Calculated properties

## Ga3Se2S, 2D sheet, ε_biax = +1.5% in plane
DFT-PBE results
conduction band minimum below the vacuum level: 4.2 eV

## Ge3Si3P4As2, 2D sheet, ε_biax = +1% in plane
DFT-PBE results
conduction band minimum below the vacuum level: 3.8 eV